PET-MAD-S 1.6 (machine-learned potential) gives Be$_2$SrAs$_2$ (space group P-3m1, trigonal) a shear modulus (Hill average) of 42.11 GPa, a Young's modulus (Hill average) of 104.0 GPa, an elastic constant C11 of 131.7 GPa, an elastic constant C12 of 21.52 GPa, an elastic constant C13 of 36.77 GPa and an elastic constant C33 of 136.5 GPa.

PET-MAD-S 1.6+D3(BJ) (machine-learned potential) predicts that AsP$_5$ (space group Cm, monoclinic) has a shear modulus (Hill average) of 19.39 GPa, a Young's modulus (Hill average) of 45.95 GPa and a Poisson's ratio (Hill average) of 0.185.